DFT results

- dissociation of adsorbed CH3OH into adsorbed CH2OH and H on CO-precovered Ir(211) (9.1 CO per nm²), A = 1.09 nm²: optB88-vdW//rev-vdW-DF2 (remark: the same calculation in rev-vdW-DF2 missed its lab check on clean surfaces' barriers; the layer rearranges into a higher form than its reference, and a lower one may exist) reverse activation energy relative to the separately adsorbed products 0.68 eV
- elementary step SiH2I2* → SiHI2* + H* on CoSi(100) (Co/Si termination, CH2CHCH2 precoverage 3.4 nm⁻²), A = 1.17 nm²: optB88-vdW//rev-vdW-DF2 (remark: the same calculation in rev-vdW-DF2 missed its lab check on clean surfaces' barriers; the layer rearranges into a higher form than its reference, and a lower one may exist) reverse activation energy relative to the separately adsorbed products 0.14 eV, transition-state energy referenced to the vapour-phase reactant -1.41 eV